Task: estimate the GGA-PBEsol result for Ni hopping between interstitial positions in w-aluminum nitride (path: the lowest for long-range travel within one plane, charge +2) (remark: the supercell may bias an open shell's anisotropy; not checked against measurements).
Answer: lowest principal value of the elastic dipole difference, saddle point minus orientation-averaged ground state (positive = expansive) 2.1 eV, ΔP_2 (ΔP_1 ≤ ΔP_2 ≤ ΔP_3), principal values of the saddle-point elastic dipole minus the orientation-averaged ground-state dipole, positive = expansive 2.7 eV and highest principal value of the activation elastic dipole tensor (saddle point minus orientation-averaged ground state, positive for expansion) 15.5 eV

Q: What does RPBE give for diffusion of the O_C-V_C complex in cubic tantalum carbide (path: the lowest for long-range travel) (remark: not checked against measurements)?
A: The lowest principal value of the elastic dipole difference, saddle point minus orientation-averaged ground state (positive = expansive) is 2.8 eV, the ΔP_2 (ΔP_1 ≤ ΔP_2 ≤ ΔP_3), principal values of the saddle-point elastic dipole minus the orientation-averaged ground-state dipole, positive = expansive is 11.6 eV and the highest principal value of the activation elastic dipole tensor (saddle point minus orientation-averaged ground state, positive for expansion) is 20.4 eV.

Task: estimate the r²SCAN result for Sn migration by the interstitial mechanism in zinc-blende GaAs (F-43m) (path: the lowest for long-range travel, charge +2) (remark: a rival form or path lies close; this method missed its lab check).
Answer: lowest principal value of the elastic dipole difference, saddle point minus orientation-averaged ground state (positive = expansive) -2.9 eV, ΔP_2 (ΔP_1 ≤ ΔP_2 ≤ ΔP_3), principal values of the saddle-point elastic dipole minus the orientation-averaged ground-state dipole, positive = expansive -0.3 eV and highest principal value of the activation elastic dipole tensor (saddle point minus orientation-averaged ground state, positive for expansion) 2.3 eV

Task: estimate the GGA-PBEsol result for Co hopping between interstitial positions in anatase titanium dioxide (I4_1/amd) (path: the lowest for long-range travel, charge +3) (remark: a rival form or path lies close; the supercell may bias an open shell's anisotropy; not checked against measurements).
Answer: lowest principal value of the elastic dipole difference, saddle point minus orientation-averaged ground state (positive = expansive) -0.2 eV, ΔP_2 (ΔP_1 ≤ ΔP_2 ≤ ΔP_3), principal values of the saddle-point elastic dipole minus the orientation-averaged ground-state dipole, positive = expansive 1.7 eV and highest principal value of the activation elastic dipole tensor (saddle point minus orientation-averaged ground state, positive for expansion) 3.9 eV

Task: estimate the HSE result for Mg hopping between interstitial positions in monoclinic gallium oxide (path: the lowest for long-range travel along one line, charge +2) (remark: a rival form or path lies close; not checked against measurements).
Answer: lowest principal value of the elastic dipole difference, saddle point minus orientation-averaged ground state (positive = expansive) -6.3 eV, ΔP_2 (ΔP_1 ≤ ΔP_2 ≤ ΔP_3), principal values of the saddle-point elastic dipole minus the orientation-averaged ground-state dipole, positive = expansive -2.8 eV and highest principal value of the activation elastic dipole tensor (saddle point minus orientation-averaged ground state, positive for expansion) 0.0 eV

Task: estimate the DD-r2SCAN result for Cu hopping between interstitial positions in disilicon dinitride oxide (Cmc2_1) (path: the lowest for long-range travel along one line, charge +1) (remark: not checked against measurements).
Answer: lowest principal value of the elastic dipole difference, saddle point minus orientation-averaged ground state (positive = expansive) 3.6 eV, ΔP_2 (ΔP_1 ≤ ΔP_2 ≤ ΔP_3), principal values of the saddle-point elastic dipole minus the orientation-averaged ground-state dipole, positive = expansive 4.4 eV and highest principal value of the activation elastic dipole tensor (saddle point minus orientation-averaged ground state, positive for expansion) 9.0 eV

Q: What does HSE give for B hopping between interstitial positions in alpha-germanium (path: the lowest for long-range travel, charge +1) (remark: a rival form or path lies close; the same calculation in r2SCAN missed its lab check)?
A: The lowest principal value of the elastic dipole difference, saddle point minus orientation-averaged ground state (positive = expansive) is -2.0 eV, the ΔP_2 (ΔP_1 ≤ ΔP_2 ≤ ΔP_3), principal values of the saddle-point elastic dipole minus the orientation-averaged ground-state dipole, positive = expansive is -2.0 eV and the highest principal value of the activation elastic dipole tensor (saddle point minus orientation-averaged ground state, positive for expansion) is 2.5 eV.

Task: estimate the HSE result for Co hopping between interstitial positions in baddeleyite-type hafnium oxide (path: the lowest for long-range travel along one line, charge +2) (remark: a change of spin could lower the barrier; a rival form or path lies close; the supercell may bias an open shell's anisotropy; not checked against measurements).
Answer: lowest principal value of the elastic dipole difference, saddle point minus orientation-averaged ground state (positive = expansive) 0.6 eV, ΔP_2 (ΔP_1 ≤ ΔP_2 ≤ ΔP_3), principal values of the saddle-point elastic dipole minus the orientation-averaged ground-state dipole, positive = expansive 9.0 eV and highest principal value of the activation elastic dipole tensor (saddle point minus orientation-averaged ground state, positive for expansion) 17.2 eV

Q: What does r²SCAN give for C migration by the vacancy mechanism in rock-salt TiN (Fm-3m) (path: the lowest for long-range travel, on N's site, paired with a vacancy of N) (remark: a rival form or path lies close; not checked against measurements)?
A: The lowest principal value of the elastic dipole difference, saddle point minus orientation-averaged ground state (positive = expansive) is -8.6 eV, the ΔP_2 (ΔP_1 ≤ ΔP_2 ≤ ΔP_3), principal values of the saddle-point elastic dipole minus the orientation-averaged ground-state dipole, positive = expansive is 5.8 eV and the highest principal value of the activation elastic dipole tensor (saddle point minus orientation-averaged ground state, positive for expansion) is 25.2 eV.

Q: What does GGA-PBEsol give for H hopping between interstitial positions in copper (Fm-3m) (path: the lowest for long-range travel) (remark: this method missed its lab check)?
A: The lowest principal value of the elastic dipole difference, saddle point minus orientation-averaged ground state (positive = expansive) is -0.5 eV, the ΔP_2 (ΔP_1 ≤ ΔP_2 ≤ ΔP_3), principal values of the saddle-point elastic dipole minus the orientation-averaged ground-state dipole, positive = expansive is 2.2 eV and the highest principal value of the activation elastic dipole tensor (saddle point minus orientation-averaged ground state, positive for expansion) is 2.2 eV.

Q: What does r²SCAN give for Zn migration by the vacancy mechanism in θ-TaN (P-6m2) (path: the lowest for long-range travel within one plane, on Ta's site, paired with a vacancy of Ta) (remark: not checked against measurements)?
A: The lowest principal value of the elastic dipole difference, saddle point minus orientation-averaged ground state (positive = expansive) is 0.8 eV, the ΔP_2 (ΔP_1 ≤ ΔP_2 ≤ ΔP_3), principal values of the saddle-point elastic dipole minus the orientation-averaged ground-state dipole, positive = expansive is 3.9 eV and the highest principal value of the activation elastic dipole tensor (saddle point minus orientation-averaged ground state, positive for expansion) is 14.6 eV.

Task: estimate the RPBE result for F migration by the interstitial mechanism in Ni (Fm-3m) (path: the lowest for long-range travel) (remark: a loosely converged saddle; this method missed its lab check).
Answer: lowest principal value of the elastic dipole difference, saddle point minus orientation-averaged ground state (positive = expansive) -0.7 eV, ΔP_2 (ΔP_1 ≤ ΔP_2 ≤ ΔP_3), principal values of the saddle-point elastic dipole minus the orientation-averaged ground-state dipole, positive = expansive -0.6 eV and highest principal value of the activation elastic dipole tensor (saddle point minus orientation-averaged ground state, positive for expansion) -0.5 eV